At the HSE06 level, Al6SbPAs4 (Cm) (remark: doubtful: it includes the strain energy of another functional's geometry) shows an energy of mixing from Al3PAs2 and Al3SbAs2 in the Imm2 structure of 9.672 meV/atom.